Relaxed structures from a DFT study of Mo on Si's site at the Si core of the basal 90° Shockley partial in SiC (P63mc)

They can include metastable forms and reference structures, such as a clean host or a free molecule. Learned potentials proposed many of the starting structures, and made any amorphous part.

The defect in the dipole's cell (C448MoSi447, charge -2), relaxed in r2SCAN:
896
Lattice="19.5304 -20.1947 -1.4829 17.7455 20.1947 1.5496 0 0 12.3107" pbc="T T T"
C 7.014 -2.979 -0.083
Si 5.335 -2.253 -0.1
C 19.103 -17.971 -0.022
Si 20.895 -17.346 -0.026
C 20.981 -15.451 -0.004
C 15.684 -15.429 0
Si 17.452 -14.807 0.001
Si 22.771 -14.826 0
C 17.495 -12.91 0.019
C 22.813 -12.92 0.024
Si 15.727 -12.288 0.02
Si 21.038 -12.285 0.023
Si 26.387 -12.311 0.046
C 10.426 -10.419 0.028
C 15.733 -10.403 0.036
C 21.052 -10.389 0.04
Si 13.96 -9.788 0.036
Si 19.271 -9.76 0.042
Si 24.621 -9.74 0.047
C 8.648 -7.951 0.007
Si 10.421 -7.361 0.039
C 31.825 -5.34 0.031
Si 6.936 -4.853 -0.031
Si 28.204 -4.553 0.048
C 33.753 -2.82 0.007
C 28.234 -2.623 0.031
Si 31.975 -2.158 0.001
C 26.399 -10.395 0.051
C 13.942 -7.905 0.053
C 19.253 -7.862 0.058
C 24.621 -7.825 0.059
C 29.976 -7.83 0.052
Si 15.697 -7.263 0.06
Si 21.027 -7.225 0.061
Si 26.407 -7.163 0.061
C 10.414 -5.51 0.062
C 15.647 -5.377 0.082
C 20.975 -5.333 0.078
C 26.4 -5.248 0.071
Si 12.141 -4.823 0.084
Si 17.396 -4.728 0.084
Si 22.75 -4.68 0.081
C 12.085 -2.936 0.13
C 17.279 -2.835 0.104
C 22.633 -2.788 0.101
Si 15.485 -2.221 0.118
Si 20.807 -2.181 0.101
Si 26.292 -2.021 0.09
C 15.254 -0.335 0.145
C 20.579 -0.299 0.118
Mo 28.29 -0.029 0.077
Si 18.775 0.324 0.116
Si 24.111 0.412 0.121
Si 10.322 -2.41 0.156
C 25.914 -0.17 0.181
Si 13.428 0.277 0.194
C 9.899 -0.576 0.451
C 8.31 -0.559 1.101
Si 7.892 -2.392 1.443
C 2.934 -0.317 1.42
Si 4.758 0.293 1.37
C 4.937 2.185 1.434
Si 6.775 2.769 1.44
Si 18.239 -17.335 1.521
C 23.654 -15.47 1.535
C 18.325 -15.442 1.537
Si 14.821 -14.788 1.54
Si 20.104 -14.813 1.538
Si 7.768 -7.351 1.539
C 7.781 -5.494 1.522
C 4.441 -2.874 1.451
Si 2.715 -2.213 1.457
Si 34.676 -2.189 1.541
C 29.837 -0.31 1.543
C 34.893 -0.295 1.514
Si 36.684 0.33 1.516
Si 31.476 0.372 1.498
C 31.59 2.265 1.531
Si 33.348 2.875 1.532
Si 28.146 2.986 1.515
C 6.818 4.677 1.495
Si 10.429 10.44 1.544
C 15.801 12.307 1.533
C 21.099 12.286 1.536
Si 17.584 12.932 1.53
Si 22.872 12.888 1.536
Si 12.246 12.968 1.53
C 17.648 14.823 1.511
C 22.91 14.765 1.514
Si 14.103 15.483 1.511
Si 19.436 15.453 1.505
C 19.56 17.35 1.475
Si 17.813 17.995 1.479
C 14.852 -12.9 1.559
C 20.149 -12.912 1.558
C 25.486 -12.944 1.577
Si 13.084 -12.283 1.558
Si 18.378 -12.286 1.56
Si 23.71 -12.291 1.568
C 13.085 -10.411 1.573
C 18.387 -10.395 1.577
C 23.725 -10.386 1.582
Si 11.311 -9.813 1.569
Si 16.611 -9.77 1.578
Si 21.943 -9.749 1.582
Si 27.292 -9.742 1.593
C 11.302 -7.948 1.579
C 16.589 -7.878 1.596
C 21.933 -7.845 1.597
C 27.3 -7.818 1.597
Si 13.054 -7.303 1.594
Si 18.354 -7.243 1.6
Si 23.715 -7.197 1.6
Si 29.086 -7.167 1.591
C 13.021 -5.427 1.619
C 18.299 -5.355 1.618
C 23.679 -5.298 1.613
C 29.108 -5.247 1.584
Si 9.544 -4.92 1.603
Si 14.755 -4.755 1.625
Si 20.06 -4.71 1.619
Si 30.949 -4.679 1.571
Si 25.468 -4.62 1.612
C 19.939 -2.818 1.636
C 31.058 -2.811 1.551
C 25.388 -2.72 1.63
Si 18.132 -2.201 1.642
Si 23.524 -2.138 1.632
Si 29.276 -2.064 1.571
Si 21.45 0.344 1.646
C 10.508 2.084 1.648
C 15.934 2.201 1.643
C 21.244 2.235 1.628
C 26.38 2.442 1.636
Si 12.302 2.768 1.644
Si 17.699 2.837 1.629
Si 22.984 2.885 1.624
C 12.234 4.671 1.602
C 17.61 4.727 1.604
C 22.914 4.772 1.602
C 28.162 4.863 1.563
Si 8.624 5.288 1.561
Si 14.018 5.331 1.599
Si 19.376 5.367 1.599
Si 24.661 5.437 1.592
Si 29.929 5.429 1.551
C 8.634 7.219 1.555
C 13.989 7.237 1.577
C 19.335 7.26 1.579
C 24.637 7.31 1.578
C 29.948 7.31 1.569
Si 12.202 7.864 1.569
Si 17.556 7.88 1.575
Si 22.867 7.897 1.577
Si 28.175 7.911 1.569
C 12.206 9.774 1.551
C 17.549 9.771 1.557
C 22.853 9.771 1.562
Si 15.775 10.407 1.552
Si 21.087 10.399 1.556
Si 26.397 10.377 1.567
C 9.56 -3.088 1.666
C 14.653 -2.862 1.655
Si 12.87 -2.263 1.678
C 17.92 -0.316 1.654
C 23.272 -0.261 1.659
Si 16.108 0.308 1.673
C 12.577 -0.379 1.76
Si 26.635 0.614 1.778
Si 10.706 0.184 1.891
Si 7.492 0.207 2.75
Si 28.915 0.54 2.815
C 5.621 -0.359 2.88
Si 6.936 -4.853 3.047
C 7.014 -2.979 2.995
Si 5.335 -2.253 2.978
C 32.303 -0.273 3.049
Si 2.072 0.321 2.969
C 7.683 2.105 2.969
C 2.24 2.214 2.991
Si 4.052 2.827 2.982
Si 5.927 5.335 3.036
C 20.291 14.809 3.049
Si 22.071 15.423 3.044
Si 16.78 15.465 3.047
C 16.906 17.36 3.025
C 19.104 -17.97 3.059
Si 20.896 -17.346 3.053
C 20.981 -15.45 3.074
C 15.683 -15.429 3.077
Si 17.454 -14.807 3.079
Si 22.772 -14.825 3.078
C 17.496 -12.91 3.097
C 22.813 -12.92 3.102
Si 15.73 -12.283 3.099
Si 21.038 -12.285 3.101
Si 26.387 -12.311 3.123
C 10.427 -10.416 3.106
C 15.734 -10.4 3.115
C 21.052 -10.389 3.117
C 26.399 -10.395 3.128
Si 13.96 -9.786 3.115
Si 19.271 -9.76 3.119
Si 24.62 -9.742 3.125
C 8.648 -7.95 3.084
C 13.941 -7.904 3.131
C 19.253 -7.862 3.136
C 24.618 -7.827 3.136
C 29.977 -7.831 3.133
Si 10.421 -7.36 3.117
Si 15.697 -7.263 3.138
Si 21.027 -7.225 3.138
Si 26.404 -7.168 3.137
C 10.414 -5.509 3.14
C 26.392 -5.254 3.146
C 31.826 -5.333 3.12
Si 28.195 -4.576 3.123
C 33.759 -2.822 3.091
C 28.192 -2.632 3.105
Si 31.989 -2.153 3.074
Si 34.061 0.342 3.064
C 34.209 2.237 3.071
C 28.986 2.392 3.064
Si 9.542 2.692 3.139
Si 30.753 2.928 3.063
C 9.525 4.626 3.118
C 14.931 4.709 3.144
C 20.269 4.741 3.141
C 30.803 4.809 3.089
C 25.53 4.855 3.142
Si 11.318 5.296 3.131
Si 16.706 5.353 3.138
Si 22.027 5.387 3.136
Si 27.294 5.464 3.099
C 11.308 7.218 3.11
C 16.668 7.251 3.117
C 21.99 7.274 3.119
C 27.288 7.331 3.11
Si 9.529 7.867 3.095
Si 14.883 7.872 3.113
Si 20.217 7.886 3.115
Si 25.516 7.913 3.115
C 9.536 9.787 3.084
C 14.882 9.769 3.094
C 20.205 9.771 3.098
C 25.508 9.777 3.107
Si 13.105 10.414 3.089
Si 18.436 10.405 3.092
Si 23.737 10.388 3.099
C 13.13 12.32 3.074
C 18.458 12.3 3.073
C 23.739 12.262 3.081
Si 14.92 12.943 3.07
Si 20.233 12.92 3.071
C 14.982 14.835 3.053
C 15.647 -5.377 3.16
C 20.975 -5.334 3.154
Si 12.141 -4.822 3.162
Si 17.396 -4.728 3.161
Si 22.75 -4.681 3.154
C 12.086 -2.936 3.208
C 17.279 -2.836 3.18
C 22.635 -2.788 3.168
Si 10.323 -2.41 3.234
Si 15.484 -2.221 3.195
Si 20.808 -2.182 3.172
Si 26.271 -2.054 3.169
C 15.253 -0.335 3.22
C 20.589 -0.299 3.181
Si 18.779 0.324 3.185
Si 24.082 0.387 3.226
C 13.242 2.169 3.195
C 18.601 2.216 3.17
C 23.853 2.274 3.174
Si 15.017 2.817 3.177
Si 20.355 2.853 3.162
Si 25.552 2.995 3.167
C 25.902 -0.187 3.305
Si 13.428 0.277 3.27
C 9.899 -0.576 3.529
C 8.311 -0.559 4.179
C 29.61 -0.195 4.449
Si 4.758 0.293 4.449
C 4.441 -2.874 4.529
Si 7.893 -2.392 4.521
Si 2.715 -2.213 4.535
C 2.934 -0.317 4.499
Si 31.412 0.374 4.539
C 4.937 2.185 4.512
Si 6.775 2.769 4.518
C 18.013 19.891 4.538
Si 18.234 -17.337 4.6
C 23.654 -15.47 4.613
C 18.323 -15.443 4.615
Si 14.823 -14.786 4.62
Si 20.103 -14.814 4.617
C 14.853 -12.898 4.636
C 20.148 -12.913 4.636
Si 13.085 -12.282 4.638
Si 18.377 -12.286 4.639
Si 23.71 -12.292 4.646
Si 11.311 -9.813 4.648
Si 7.768 -7.351 4.617
C 7.781 -5.494 4.6
Si 30.931 -4.66 4.65
C 31.01 -2.763 4.625
Si 34.678 -2.187 4.622
Si 29.214 -2.049 4.602
C 34.903 -0.294 4.606
Si 36.69 0.331 4.601
C 31.578 2.269 4.601
Si 33.349 2.873 4.608
Si 28.157 3.016 4.617
C 6.818 4.677 4.573
C 28.169 4.871 4.632
Si 8.624 5.288 4.639
Si 29.939 5.441 4.63
C 8.634 7.219 4.633
C 29.949 7.316 4.646
Si 12.202 7.864 4.647
Si 28.174 7.916 4.648
C 12.206 9.774 4.63
C 17.549 9.771 4.635
C 22.853 9.773 4.64
Si 10.43 10.439 4.623
Si 15.775 10.407 4.63
Si 21.087 10.4 4.633
Si 26.397 10.38 4.645
C 15.801 12.307 4.613
C 21.099 12.287 4.614
Si 17.584 12.932 4.609
Si 22.871 12.888 4.614
Si 12.246 12.97 4.613
C 17.648 14.823 4.59
C 22.91 14.766 4.591
Si 14.106 15.482 4.591
Si 19.436 15.453 4.583
C 19.561 17.349 4.554
Si 17.814 17.995 4.559
C 25.486 -12.944 4.655
C 13.086 -10.41 4.651
C 18.387 -10.395 4.655
C 23.725 -10.387 4.66
Si 16.611 -9.769 4.657
Si 21.942 -9.751 4.66
Si 27.291 -9.742 4.67
C 11.302 -7.948 4.657
C 16.589 -7.877 4.674
C 21.93 -7.847 4.675
C 27.298 -7.818 4.675
Si 13.055 -7.303 4.672
Si 18.354 -7.243 4.678
Si 23.711 -7.201 4.677
Si 29.084 -7.168 4.671
C 13.021 -5.427 4.697
C 18.298 -5.355 4.695
C 23.671 -5.304 4.69
C 29.101 -5.245 4.664
Si 9.544 -4.919 4.681
Si 14.755 -4.755 4.703
Si 20.06 -4.71 4.696
Si 25.456 -4.631 4.689
C 9.56 -3.088 4.744
C 14.654 -2.861 4.732
C 19.938 -2.818 4.709
C 25.362 -2.732 4.706
Si 18.131 -2.201 4.717
Si 23.501 -2.147 4.713
C 17.919 -0.316 4.725
C 23.224 -0.27 4.743
Si 16.108 0.308 4.747
Si 21.424 0.342 4.725
C 10.508 2.084 4.725
C 15.933 2.201 4.719
C 21.238 2.234 4.706
C 26.414 2.404 4.705
Si 12.302 2.768 4.722
Si 17.697 2.837 4.705
Si 22.978 2.882 4.704
C 12.234 4.671 4.679
C 17.609 4.727 4.68
C 22.91 4.77 4.679
Si 14.018 5.331 4.677
Si 19.375 5.367 4.675
Si 24.655 5.442 4.673
C 13.99 7.237 4.654
C 19.334 7.261 4.656
C 24.634 7.313 4.658
Si 17.556 7.88 4.653
Si 22.864 7.9 4.655
Si 12.87 -2.263 4.756
C 12.578 -0.379 4.837
Si 26.634 0.559 4.924
Si 10.706 0.184 4.968
Si 7.492 0.207 5.828
Si 28.814 0.553 5.943
C 5.622 -0.359 5.958
Si 2.074 0.321 6.049
C 7.684 2.105 6.047
C 19.097 -17.971 6.136
Si 20.893 -17.347 6.131
Si 6.936 -4.853 6.125
C 7.014 -2.979 6.073
Si 5.336 -2.253 6.056
C 32.23 -0.264 6.103
Si 34.027 0.344 6.131
C 2.24 2.214 6.07
C 34.198 2.237 6.148
C 28.995 2.402 6.143
Si 4.052 2.827 6.06
Si 30.754 2.934 6.148
Si 5.926 5.334 6.114
Si 14.921 12.944 6.15
Si 20.234 12.92 6.149
C 14.983 14.836 6.134
C 20.292 14.809 6.127
Si 22.071 15.423 6.122
Si 16.781 15.465 6.127
C 16.907 17.36 6.106
C 20.979 -15.451 6.152
C 15.68 -15.43 6.156
Si 17.451 -14.808 6.158
Si 22.77 -14.826 6.156
C 17.495 -12.911 6.175
C 22.812 -12.92 6.179
Si 15.729 -12.285 6.179
Si 21.037 -12.286 6.179
Si 26.387 -12.311 6.201
C 10.426 -10.42 6.184
C 15.734 -10.401 6.193
C 21.051 -10.39 6.195
C 26.398 -10.395 6.206
Si 13.96 -9.787 6.194
Si 19.27 -9.761 6.198
Si 24.619 -9.742 6.203
C 8.649 -7.951 6.162
C 13.942 -7.905 6.209
C 19.251 -7.863 6.214
C 24.617 -7.827 6.214
C 29.976 -7.83 6.21
Si 10.421 -7.361 6.195
Si 15.697 -7.263 6.216
Si 21.025 -7.227 6.216
Si 26.402 -7.169 6.215
C 10.414 -5.51 6.218
C 15.647 -5.377 6.238
C 20.971 -5.336 6.232
C 26.386 -5.253 6.224
C 31.818 -5.32 6.193
Si 12.141 -4.822 6.239
Si 17.396 -4.728 6.239
Si 22.744 -4.685 6.233
Si 28.184 -4.568 6.196
C 22.622 -2.794 6.248
C 33.741 -2.813 6.164
C 28.17 -2.602 6.169
Si 31.964 -2.148 6.158
C 18.594 2.216 6.246
C 23.85 2.268 6.246
Si 9.543 2.692 6.216
Si 20.346 2.854 6.239
Si 25.558 2.977 6.238
C 9.525 4.626 6.196
C 14.932 4.709 6.221
C 20.265 4.742 6.217
C 25.532 4.842 6.209
C 30.805 4.813 6.166
Si 11.318 5.296 6.209
Si 16.706 5.353 6.216
Si 22.022 5.388 6.212
Si 27.294 5.46 6.181
C 11.308 7.218 6.188
C 16.668 7.251 6.195
C 21.988 7.275 6.195
C 27.288 7.327 6.186
Si 9.529 7.867 6.173
Si 14.883 7.872 6.191
Si 20.215 7.886 6.192
Si 25.516 7.916 6.191
C 9.536 9.787 6.162
C 14.882 9.769 6.172
C 20.204 9.771 6.175
C 25.509 9.779 6.185
Si 13.105 10.415 6.167
Si 18.436 10.405 6.17
Si 23.737 10.388 6.176
C 13.13 12.322 6.155
C 18.458 12.3 6.151
C 23.739 12.262 6.158
C 12.086 -2.936 6.285
C 17.281 -2.835 6.258
Si 10.323 -2.41 6.311
Si 15.486 -2.22 6.272
Si 20.798 -2.182 6.25
Si 26.222 -2.068 6.259
C 15.256 -0.335 6.298
C 20.562 -0.3 6.256
Si 13.429 0.277 6.348
Si 18.766 0.323 6.261
Si 24.029 0.373 6.306
C 13.242 2.169 6.273
Si 15.017 2.817 6.254
C 25.808 -0.22 6.387
C 9.899 -0.576 6.607
C 8.311 -0.559 7.257
C 29.587 -0.186 7.518
Si 4.76 0.293 7.527
C 4.441 -2.875 7.607
Si 7.893 -2.392 7.598
Si 2.716 -2.213 7.613
C 2.936 -0.317 7.577
Si 31.381 0.378 7.634
C 4.937 2.184 7.59
Si 6.775 2.769 7.596
C 19.561 17.35 7.632
Si 17.814 17.996 7.638
C 18.015 19.891 7.62
Si 18.228 -17.338 7.679
C 23.654 -15.47 7.69
C 18.32 -15.444 7.694
Si 14.815 -14.793 7.7
Si 20.101 -14.815 7.695
C 14.85 -12.903 7.714
C 20.147 -12.914 7.714
C 25.486 -12.944 7.733
Si 13.082 -12.288 7.719
Si 18.376 -12.287 7.718
Si 23.709 -12.292 7.724
C 13.085 -10.414 7.729
C 18.387 -10.396 7.733
C 23.724 -10.388 7.738
Si 11.311 -9.814 7.726
Si 16.61 -9.771 7.736
Si 21.941 -9.752 7.738
Si 27.291 -9.742 7.748
C 11.303 -7.949 7.734
Si 7.768 -7.352 7.695
Si 13.055 -7.304 7.75
Si 29.082 -7.165 7.747
C 7.782 -5.495 7.678
C 29.095 -5.239 7.737
Si 30.924 -4.654 7.73
C 30.997 -2.759 7.706
Si 34.667 -2.185 7.699
Si 29.199 -2.036 7.683
C 34.875 -0.292 7.674
Si 36.675 0.331 7.675
C 31.571 2.27 7.683
Si 33.341 2.872 7.691
Si 28.153 3.005 7.709
C 6.818 4.677 7.651
C 28.167 4.862 7.711
Si 8.624 5.288 7.716
Si 24.653 5.443 7.741
Si 29.937 5.436 7.713
C 8.634 7.219 7.71
C 13.989 7.237 7.732
C 19.334 7.261 7.734
C 24.634 7.314 7.73
C 29.948 7.312 7.724
Si 12.202 7.864 7.725
Si 17.556 7.88 7.731
Si 22.864 7.9 7.731
Si 28.174 7.911 7.728
C 12.206 9.774 7.708
C 17.549 9.771 7.712
C 22.853 9.773 7.717
Si 10.429 10.44 7.7
Si 15.775 10.407 7.708
Si 21.087 10.4 7.711
Si 26.397 10.378 7.723
C 15.802 12.307 7.691
C 21.099 12.286 7.691
Si 17.584 12.933 7.687
Si 22.872 12.888 7.692
Si 12.244 12.976 7.689
C 17.649 14.824 7.668
C 22.91 14.765 7.669
Si 14.101 15.487 7.668
Si 19.436 15.453 7.661
C 16.589 -7.878 7.752
C 21.929 -7.849 7.753
C 27.297 -7.817 7.752
Si 18.354 -7.243 7.756
Si 23.709 -7.203 7.756
C 13.021 -5.427 7.774
C 18.298 -5.354 7.774
C 23.666 -5.307 7.769
Si 9.544 -4.92 7.758
Si 14.755 -4.755 7.781
Si 20.06 -4.71 7.776
Si 25.449 -4.636 7.772
C 9.56 -3.088 7.822
C 14.654 -2.861 7.81
C 19.939 -2.817 7.792
C 25.344 -2.745 7.794
Si 12.871 -2.263 7.833
Si 18.131 -2.2 7.798
Si 23.485 -2.147 7.793
C 17.918 -0.315 7.809
C 23.165 -0.275 7.814
Si 16.107 0.308 7.828
Si 21.394 0.341 7.799
C 10.508 2.084 7.803
C 15.932 2.201 7.798
C 21.228 2.235 7.778
C 26.408 2.395 7.773
Si 12.302 2.768 7.8
Si 17.696 2.837 7.784
Si 22.968 2.886 7.774
C 12.234 4.67 7.757
C 17.608 4.727 7.759
C 22.907 4.773 7.751
Si 14.018 5.331 7.755
Si 19.374 5.367 7.754
C 12.579 -0.379 7.915
Si 10.707 0.184 8.046
Si 26.588 0.537 7.968
Si 7.492 0.207 8.905
C 5.623 -0.359 9.036
Si 5.336 -2.253 9.133
Si 2.071 0.321 9.123
Si 28.789 0.515 9.083
C 7.684 2.105 9.125
C 2.239 2.213 9.146
Si 4.051 2.827 9.137
C 19.1 -17.972 9.211
Si 20.893 -17.347 9.207
C 20.98 -15.452 9.229
C 15.676 -15.435 9.235
Si 17.446 -14.811 9.237
Si 22.771 -14.826 9.233
C 8.648 -7.952 9.24
Si 6.936 -4.853 9.202
C 7.014 -2.979 9.15
C 33.739 -2.812 9.239
C 28.155 -2.613 9.239
Si 31.957 -2.143 9.243
C 32.215 -0.261 9.189
Si 34.01 0.344 9.211
C 34.191 2.235 9.229
C 28.98 2.375 9.228
Si 30.736 2.917 9.236
C 30.798 4.801 9.246
Si 5.926 5.334 9.191
C 9.536 9.787 9.239
C 14.881 9.77 9.249
Si 13.104 10.417 9.244
Si 18.437 10.405 9.248
C 13.129 12.325 9.229
C 18.459 12.3 9.229
C 23.74 12.261 9.236
Si 14.92 12.946 9.226
Si 20.234 12.92 9.226
C 14.98 14.839 9.209
C 20.292 14.809 9.204
Si 22.072 15.423 9.2
Si 16.779 15.467 9.203
C 16.899 17.363 9.18
C 17.493 -12.913 9.253
C 22.812 -12.92 9.257
Si 15.726 -12.29 9.257
Si 21.037 -12.286 9.257
Si 26.387 -12.311 9.279
C 10.427 -10.421 9.261
C 15.733 -10.404 9.271
C 21.051 -10.39 9.274
C 26.398 -10.395 9.284
Si 13.959 -9.788 9.271
Si 19.271 -9.76 9.275
Si 24.619 -9.742 9.28
C 13.942 -7.905 9.286
C 19.252 -7.863 9.292
C 24.616 -7.828 9.292
C 29.974 -7.827 9.286
Si 10.421 -7.361 9.273
Si 15.697 -7.263 9.294
Si 21.026 -7.226 9.295
Si 26.401 -7.169 9.294
C 10.414 -5.51 9.295
C 15.647 -5.377 9.315
C 20.973 -5.334 9.311
C 26.385 -5.256 9.303
C 31.817 -5.323 9.267
Si 12.141 -4.823 9.317
Si 17.396 -4.728 9.317
Si 22.747 -4.682 9.316
Si 28.18 -4.564 9.273
C 17.28 -2.835 9.337
C 22.628 -2.789 9.338
Si 20.802 -2.18 9.335
Si 26.223 -2.055 9.337
C 20.568 -0.297 9.35
Si 18.769 0.324 9.348
C 18.596 2.217 9.326
C 23.832 2.276 9.311
Si 9.543 2.692 9.294
Si 15.017 2.817 9.333
Si 20.349 2.854 9.318
Si 25.539 2.996 9.297
C 9.525 4.625 9.273
C 14.932 4.709 9.3
C 20.267 4.742 9.296
C 25.525 4.854 9.274
Si 11.318 5.296 9.287
Si 16.707 5.353 9.294
Si 22.024 5.388 9.29
Si 27.297 5.446 9.267
C 11.308 7.218 9.265
C 16.668 7.252 9.273
C 21.989 7.275 9.272
C 27.29 7.319 9.265
Si 9.528 7.868 9.25
Si 14.883 7.872 9.268
Si 20.216 7.886 9.27
Si 25.518 7.909 9.269
C 20.205 9.77 9.253
C 25.51 9.774 9.262
Si 23.738 10.386 9.254
C 12.086 -2.936 9.363
Si 10.323 -2.41 9.389
Si 15.486 -2.22 9.351
C 15.255 -0.335 9.378
C 25.711 -0.224 9.393
Si 13.429 0.277 9.427
Si 23.982 0.381 9.354
C 13.242 2.169 9.351
C 9.899 -0.576 9.685
C 8.311 -0.559 10.334
C 29.613 -0.258 10.544
Si 4.758 0.293 10.603
C 4.441 -2.874 10.684
Si 7.893 -2.392 10.676
Si 2.715 -2.213 10.689
Si 29.214 -2.033 10.74
C 2.934 -0.317 10.652
C 34.886 -0.295 10.742
Si 36.679 0.33 10.747
Si 31.336 0.371 10.738
C 4.937 2.184 10.667
Si 6.775 2.768 10.673
C 6.818 4.677 10.728
C 17.648 14.824 10.744
C 22.911 14.765 10.747
Si 14.098 15.489 10.745
Si 19.436 15.453 10.738
C 19.559 17.35 10.708
Si 17.812 17.996 10.713
C 18.01 19.891 10.69
Si 18.233 -17.338 10.753
C 23.654 -15.47 10.768
C 18.323 -15.444 10.77
Si 14.803 -14.805 10.777
Si 20.102 -14.814 10.771
C 14.846 -12.91 10.792
C 20.148 -12.913 10.792
C 25.486 -12.944 10.81
Si 13.081 -12.288 10.793
Si 18.377 -12.287 10.794
Si 23.71 -12.292 10.801
C 13.085 -10.414 10.806
C 18.387 -10.395 10.81
C 23.725 -10.387 10.816
Si 11.311 -9.814 10.803
Si 16.611 -9.771 10.812
Si 21.943 -9.75 10.816
Si 27.291 -9.741 10.826
C 11.302 -7.949 10.812
C 16.589 -7.878 10.83
C 21.932 -7.846 10.831
C 27.298 -7.817 10.83
Si 7.768 -7.352 10.772
Si 13.054 -7.304 10.827
Si 18.354 -7.243 10.833
Si 23.713 -7.198 10.834
Si 29.082 -7.162 10.824
C 7.781 -5.495 10.755
C 23.675 -5.301 10.849
C 29.099 -5.237 10.814
Si 9.544 -4.92 10.836
Si 30.933 -4.66 10.808
C 31.019 -2.779 10.787
Si 34.671 -2.187 10.773
Si 26.573 0.583 10.829
C 31.559 2.26 10.77
C 26.363 2.429 10.82
Si 28.148 2.926 10.823
Si 33.327 2.866 10.773
C 12.234 4.671 10.835
C 17.61 4.727 10.837
C 22.91 4.774 10.831
C 28.164 4.829 10.793
Si 8.624 5.288 10.794
Si 14.018 5.331 10.833
Si 19.376 5.367 10.832
Si 24.659 5.437 10.822
Si 29.925 5.416 10.795
C 8.634 7.219 10.788
C 13.989 7.238 10.81
C 19.335 7.26 10.812
C 24.636 7.309 10.81
C 29.946 7.302 10.803
Si 12.202 7.864 10.802
Si 17.556 7.88 10.809
Si 22.866 7.897 10.809
Si 28.176 7.908 10.804
C 12.205 9.775 10.784
C 17.549 9.771 10.79
C 22.854 9.771 10.795
Si 10.429 10.441 10.778
Si 15.775 10.407 10.785
Si 21.088 10.399 10.789
Si 26.397 10.376 10.801
C 15.802 12.307 10.766
C 21.1 12.286 10.769
Si 17.584 12.933 10.764
Si 22.872 12.887 10.77
Si 12.243 12.976 10.765
C 13.021 -5.427 10.852
C 18.298 -5.354 10.852
Si 14.755 -4.755 10.859
Si 20.06 -4.709 10.854
Si 25.463 -4.625 10.853
C 9.56 -3.089 10.899
C 14.653 -2.861 10.888
C 19.939 -2.817 10.872
C 25.372 -2.728 10.88
Si 12.87 -2.263 10.911
Si 18.132 -2.2 10.877
Si 23.509 -2.136 10.88
C 17.919 -0.315 10.891
C 23.213 -0.261 10.918
Si 16.108 0.308 10.907
Si 21.42 0.345 10.894
C 10.508 2.084 10.881
C 15.934 2.201 10.876
C 21.235 2.237 10.86
Si 12.302 2.768 10.877
Si 17.698 2.837 10.863
Si 22.975 2.888 10.854
C 12.578 -0.379 10.993
Si 10.706 0.184 11.124
Si 7.492 0.207 11.983
C 5.621 -0.359 12.113
Si 2.072 0.321 12.201
C 7.684 2.105 12.202
C 2.24 2.213 12.223
Si 4.051 2.827 12.214
C 32.257 -0.274 12.252
Si 34.033 0.339 12.278
C 34.201 2.233 12.302
C 28.934 2.279 12.338
Si 30.677 2.86 12.316
C 30.785 4.776 12.328
Si 5.926 5.334 12.269
Si 27.3 5.449 12.333
C 11.308 7.218 12.343
C 27.29 7.322 12.34
Si 9.528 7.868 12.327
Si 14.883 7.872 12.346
Si 20.217 7.886 12.348
Si 25.519 7.909 12.346
C 9.536 9.787 12.316
C 14.882 9.769 12.327
C 20.205 9.77 12.331
C 25.509 9.774 12.34
Si 13.105 10.415 12.32
Si 18.437 10.405 12.325
Si 23.738 10.386 12.332
C 13.13 12.32 12.304
C 18.458 12.3 12.306
C 23.74 12.261 12.314
Si 14.92 12.944 12.302
Si 20.234 12.92 12.304
C 14.981 14.837 12.284
C 20.292 14.809 12.282
Si 22.071 15.423 12.277
Si 16.779 15.466 12.28
C 16.903 17.361 12.256
C 13.242 2.169 12.429
C 18.6 2.217 12.405
C 23.843 2.285 12.396
Si 9.542 2.692 12.372
Si 15.017 2.817 12.411
Si 20.354 2.854 12.397
Si 25.554 2.984 12.381
C 9.525 4.626 12.351
C 14.932 4.709 12.377
C 20.27 4.742 12.375
C 25.534 4.848 12.362
Si 11.318 5.297 12.364
Si 16.707 5.353 12.372
Si 22.028 5.386 12.369
C 16.668 7.251 12.35
C 21.991 7.274 12.351
C 18.011 19.891 13.767
